DFT results

When ZrTa8Nb2 in C2/m is calculated with r2SCAN meta-GGA, the imaginary part of the interband dielectric function at 3 eV is 16 and the imaginary part of the interband dielectric function at 5 eV is 18.

We ran r2SCAN meta-GGA on Pd2Au3Zn4 in C2/m and found that its imaginary part of the interband dielectric function at 0.5 eV is 49, its imaginary part of the interband dielectric function at 0.75 eV is 31, its imaginary part of the interband dielectric function at 1 eV is 25, its imaginary part of the interband dielectric function at 1.25 eV is 17, its imaginary part of the interband dielectric function at 1.5 eV is 14 and its imaginary part of the interband dielectric function at 2 eV is 8.9.

We ran r2SCAN meta-GGA on CaY2Mg in P4/mmm and found that its imaginary part of the interband dielectric function at 3 eV is 5.4 and its imaginary part of the interband dielectric function at 5 eV is 3.0.

We ran r2SCAN meta-GGA on RhCu6 in R-3m and found that its imaginary part of the interband dielectric function at 3 eV is 9.2 and its imaginary part of the interband dielectric function at 5 eV is 4.7.

When YPdPt in Cmcm is calculated with r2SCAN meta-GGA, the imaginary part of the interband dielectric function at 3 eV is 14 and the imaginary part of the interband dielectric function at 5 eV is 7.1.

When Nb5Pt4Cu in P4/mmm is calculated with r2SCAN meta-GGA, the imaginary part of the interband dielectric function at 0.5 eV is 60, the imaginary part of the interband dielectric function at 0.75 eV is 42, the imaginary part of the interband dielectric function at 1 eV is 35, the imaginary part of the interband dielectric function at 1.25 eV is 37, the imaginary part of the interband dielectric function at 1.5 eV is 36 and the imaginary part of the interband dielectric function at 2 eV is 29.

When TiV8W3 in P3m1 is calculated with r2SCAN meta-GGA, the imaginary part of the interband dielectric function at 3 eV is 21 and the imaginary part of the interband dielectric function at 5 eV is 16.

We ran r²SCAN+rVV10 on Ba2CuAuP2 in P-6m2 and found that its imaginary part of the interband dielectric function at 3 eV is 8.5 and its imaginary part of the interband dielectric function at 5 eV is 6.6.

We ran r2SCAN meta-GGA on La2Pd2Ag3 in C2/m and found that its imaginary part of the interband dielectric function at 0.5 eV is 52, its imaginary part of the interband dielectric function at 0.75 eV is 37, its imaginary part of the interband dielectric function at 1 eV is 27, its imaginary part of the interband dielectric function at 1.25 eV is 22, its imaginary part of the interband dielectric function at 1.5 eV is 20 and its imaginary part of the interband dielectric function at 2 eV is 13.

When La2BiAs in P6_3/mmc is calculated with r²SCAN+rVV10, the imaginary part of the interband dielectric function at 3 eV is 9.3 and the imaginary part of the interband dielectric function at 5 eV is 8.8.

When Eu2PBr in R-3m is calculated with r²SCAN+rVV10, the imaginary part of the interband dielectric function at 0.5 eV is 14, the imaginary part of the interband dielectric function at 0.75 eV is 12, the imaginary part of the interband dielectric function at 1 eV is 6.9, the imaginary part of the interband dielectric function at 1.25 eV is 3.7, the imaginary part of the interband dielectric function at 1.5 eV is 2.6 and the imaginary part of the interband dielectric function at 2 eV is 2.9.

We ran r2SCAN meta-GGA on Zr6PdGe2 in P-62m and found that its imaginary part of the interband dielectric function at 3 eV is 12 and its imaginary part of the interband dielectric function at 5 eV is 10.

When Mg4Co7Sb6 in Im-3m is calculated with r2SCAN meta-GGA, the imaginary part of the interband dielectric function at 3 eV is 13 and the imaginary part of the interband dielectric function at 5 eV is 9.7.

We ran r²SCAN+U on CuSbTeO6 in P-31c and found that its imaginary part of the interband dielectric function at 0.5 eV is 0.87, its imaginary part of the interband dielectric function at 0.75 eV is 1.1, its imaginary part of the interband dielectric function at 1 eV is 1.3, its imaginary part of the interband dielectric function at 1.25 eV is 1.7, its imaginary part of the interband dielectric function at 1.5 eV is 1.7 and its imaginary part of the interband dielectric function at 2 eV is 1.8.

We ran r2SCAN meta-GGA on Ta5Ga2Sb in Fmmm and found that its imaginary part of the interband dielectric function at 0.5 eV is 61, its imaginary part of the interband dielectric function at 0.75 eV is 40, its imaginary part of the interband dielectric function at 1 eV is 33, its imaginary part of the interband dielectric function at 1.25 eV is 27, its imaginary part of the interband dielectric function at 1.5 eV is 25 and its imaginary part of the interband dielectric function at 2 eV is 23.

When MgMnRu2C in P4/mmm is calculated with r2SCAN meta-GGA, the imaginary part of the interband dielectric function at 3 eV is 16 and the imaginary part of the interband dielectric function at 5 eV is 7.5.

We ran r2SCAN meta-GGA on BaGa4Ge3 in P4/mmm and found that its imaginary part of the interband dielectric function at 0.5 eV is 46, its imaginary part of the interband dielectric function at 0.75 eV is 33, its imaginary part of the interband dielectric function at 1 eV is 36, its imaginary part of the interband dielectric function at 1.25 eV is 34, its imaginary part of the interband dielectric function at 1.5 eV is 28 and its imaginary part of the interband dielectric function at 2 eV is 18.

When LaNi2In in Pmma is calculated with r2SCAN meta-GGA, the imaginary part of the interband dielectric function at 3 eV is 11 and the imaginary part of the interband dielectric function at 5 eV is 6.5.

When Hf2ZrRh3 in P4/mmm is calculated with r2SCAN meta-GGA, the imaginary part of the interband dielectric function at 0.5 eV is 77, the imaginary part of the interband dielectric function at 0.75 eV is 70, the imaginary part of the interband dielectric function at 1 eV is 36, the imaginary part of the interband dielectric function at 1.25 eV is 21, the imaginary part of the interband dielectric function at 1.5 eV is 18 and the imaginary part of the interband dielectric function at 2 eV is 13.

We ran r2SCAN meta-GGA on Au3SnSb2 in I4/mmm and found that its imaginary part of the interband dielectric function at 3 eV is 7.1 and its imaginary part of the interband dielectric function at 5 eV is 3.4.

When Rb2Al2SnSi in P4mm is calculated with r2SCAN meta-GGA, the imaginary part of the interband dielectric function at 3 eV is 17 and the imaginary part of the interband dielectric function at 5 eV is 6.6.

When ScPdAs in P63mc is calculated with r2SCAN meta-GGA, the imaginary part of the interband dielectric function at 3 eV is 17 and the imaginary part of the interband dielectric function at 5 eV is 9.2.

When TaV2Sn in P4/mmm is calculated with r2SCAN meta-GGA, the imaginary part of the interband dielectric function at 3 eV is 19 and the imaginary part of the interband dielectric function at 5 eV is 13.

We ran r²SCAN+rVV10 on Hf3Te2 in I4/mmm and found that its imaginary part of the interband dielectric function at 0.5 eV is 13, its imaginary part of the interband dielectric function at 0.75 eV is 11, its imaginary part of the interband dielectric function at 1 eV is 11, its imaginary part of the interband dielectric function at 1.25 eV is 8.2, its imaginary part of the interband dielectric function at 1.5 eV is 8.4 and its imaginary part of the interband dielectric function at 2 eV is 8.4.